formula; case; method; remark; result
clean InP(110) surface; "surface In atom (bonded to 3 P, and to Cl of the adsorbate; 0.3 Å below the adsorbate-free surface's top heavy atom) beside reacted SiHCl3 (split into Cl2HSi (on P) and Cl (on In)), coverage 0.68 per nm²"; PBEsol ΔSCF on r2SCAN+rVV10 geometries; "its lab check passed, but had no case like this; its calibration, in a metal, may not carry over; other products may be lower"; core-level In 3d5/2 binding energy (from the vacuum level of the adsorbate-free surface, calibrated to one measured line) 449.21 eV
clean In2O3(111) (bixbyite, space group Ia-3); "surface In atom (bonded to 5 O, and to Cl of the adsorbate; 1.1 Å below the adsorbate-free surface's top heavy atom; one of 3 alike) beside reacted ZrCl4 (split into Cl3Zr (on In and O) and Cl (on In)), coverage 0.56 per nm²"; PBEsol ΔSCF on r2SCAN+rVV10 geometries; "its lab check passed, but had no case like this; its calibration, in a metal, may not carry over; other products may be lower"; core-level In 3d5/2 binding energy (from the vacuum level of the adsorbate-free surface, calibrated to one measured line) 449.72 eV
clean Co(0001); In atom (bonded to 3 Co of the surface) of reacted InCl3 (split into In (on Co) and 3 × Cl (on Co)), coverage 1.19 per nm²; r2SCAN ΔSCF on r2SCAN+rVV10 geometries; "its lab check passed, but had no case like this; its calibration, in a metal, may not carry over; other products may be lower"; core-level In 3d5/2 binding energy (from the Fermi level, calibrated to one measured line) 443.89 eV
clean Ge(100)-p(2×2) surface with asymmetric dimers; "In atom (in C2H6In; bonded to 2 C, and to 2 Ge of the surface) of the adsorbed product of the step InMe3 → InMe2* + Me*, coverage 0.78 per nm²"; PBEsol ΔSCF on r2SCAN+rVV10 geometries; "its lab check passed, but had no case like this; its calibration, in a metal, may not carry over; the product may have lower forms"; core-level In 3d5/2 binding energy (from the vacuum level of the adsorbate-free surface, calibrated to one measured line) 448.56 eV